## amorphous InGaZnO₄ with a low mass density of 4.75 g cm⁻³, O atom (neighbours Ga at 1.96 Å (which has 4 O), In at 2.19 Å (5 O), In at 2.21 Å (5 O), In at 2.25 Å (5 O); 2.71 Å from the defect) at an O vacancy (charge +2; the missing O was bonded to 2 In, 1 Ga and 1 Zn; nearest metals Ga at 2.1 Å, In at 2.2 Å, In at 2.7 Å, Zn at 2.9 Å and Ga at 3.1 Å)
r2SCAN with half a core hole results
remark: such values missed their lab check; a learned potential made the glass; includes a lasting rearrangement of the glass
O K-edge absorption onset shift relative to the same atom without the defect: 0.06 eV
shift of the intensity-weighted mean energy of the O K-edge absorption vs. the same atom with the defect absent: -0.05 eV